Simulation summary

When an O atom (bonded to 1 In and 3 Zn; 2.84 Å from the defect) at interstitial H (charge +1; as a hydroxyl; nearest metals Zn at 2.4 Å, Zn at 2.4 Å, Zn at 2.4 Å, In at 2.5 Å and In at 2.7 Å) in a-InZnO (In:Zn = 1:3) is calculated with HSE06 on r²SCAN geometries (remark: such values missed their lab check; a learned potential made the glass), the ¹⁷O NMR quadrupolar coupling parameter C_Q is 2.04 MHz.
When an O atom (bonded to 4 Ga; 3.57 Å from the defect) at an O vacancy (charge +2; the missing O was bonded to 2 Ga and 2 Zn; nearest metals Ga at 2.2 Å, Ga at 2.4 Å, Zn at 2.5 Å, Zn at 2.7 Å and Ga at 3.0 Å) in amorphous Ga-Zn oxide (Ga:Zn = 5:1) is calculated with DFT-r2SCAN (remark: such values missed their lab check; a learned potential made the glass; includes a lasting rearrangement of the glass; the sign means little, as η is near 1), the ¹⁷O NMR quadrupolar coupling parameter C_Q is -2.30 MHz and the quadrupolar asymmetry parameter ηQ is 0.98.
When an O atom (bonded to 1 Ga and 2 Zn; 3.64 Å from the defect) at interstitial H (charge +1; as a hydroxyl; nearest metals In at 2.5 Å, Ga at 2.5 Å, Zn at 2.5 Å, In at 2.5 Å and In at 3.0 Å) in am-InGaZnO₄ is calculated with LAK on r²SCAN geometries (remark: such values missed their lab check; a learned potential made the glass; the sign means little, as η is near 1), the ¹⁷O NMR quadrupolar coupling parameter C_Q is -2.76 MHz.
We ran LAK on r²SCAN geometries on an O atom (bonded to 3 Ga; 4.00 Å from the defect) at interstitial H (charge +1; as a hydroxyl; nearest metals In at 2.5 Å, In at 2.7 Å, Ga at 3.0 Å, In at 3.2 Å and In at 3.3 Å) in amorphous In-Ga-Zn oxide (In:Ga:Zn = 1:4:1) (remark: such values missed their lab check; a learned potential made the glass) and found that its ¹⁷O NMR quadrupolar coupling parameter C_Q is 5.19 MHz.
When an O atom (bonded to 1 In and 2 Ga; 3.25 Å from the defect) at an O vacancy (charge 0; the missing O was bonded to 3 In; nearest metals In at 1.7 Å, In at 1.9 Å, In at 2.3 Å, In at 3.1 Å and Ga at 3.3 Å) in a-InGaZnO (In:Ga:Zn = 2:1:1) is calculated with HSE06 on r²SCAN geometries (remark: such values missed their lab check; a learned potential made the glass), the ¹⁷O NMR quadrupolar coupling parameter C_Q is 4.40 MHz.
When an O atom (neighbours In at 2.06 Å (which has 5 O), In at 2.14 Å (5 O), In at 2.19 Å (6 O); 3.16 Å from the defect) at an O vacancy (charge 0; the missing O was bonded to 3 In and 1 Zn; nearest metals In at 2.0 Å, In at 2.4 Å, Zn at 2.6 Å, In at 2.8 Å and Zn at 3.4 Å) in a-InZnO (In:Zn = 1:1) is calculated with HSE06 on r²SCAN geometries (remark: such values missed their lab check; a learned potential made the glass), the ¹⁷O NMR quadrupolar coupling parameter C_Q is 3.08 MHz and the quadrupolar asymmetry parameter ηQ is 0.32.
When an O atom (bonded to 2 In and 1 Ga; 2.89 Å from the defect) at interstitial H (charge -1; as a hydroxyl; nearest metals In at 2.4 Å, In at 2.5 Å, In at 2.6 Å, Ga at 2.9 Å and In at 2.9 Å) in a-InGaO (In:Ga = 3:1) is calculated with DFT-r2SCAN (remark: such values missed their lab check; a learned potential made the glass; it may ionize in a larger cell; metals trap two of the electrons, and in HSE06 such forms are almost never as stable as charge +1), the ¹⁷O NMR quadrupolar coupling parameter C_Q is 5.35 MHz and the quadrupolar asymmetry parameter ηQ is 0.21.
When an O atom (bonded to 2 In and 1 Ga; 3.43 Å from the defect) at an O vacancy (charge +2; the missing O was bonded to 1 In, 2 Ga and 1 Zn; nearest metals Zn at 2.0 Å, In at 2.1 Å, Ga at 2.2 Å, Ga at 2.3 Å and In at 3.7 Å) in a-InGaZnO (In:Ga:Zn = 3:1:2) is calculated with LAK on r²SCAN geometries (remark: such values missed their lab check; a learned potential made the glass; includes a lasting rearrangement of the glass), the ¹⁷O NMR quadrupolar coupling parameter C_Q is 4.93 MHz.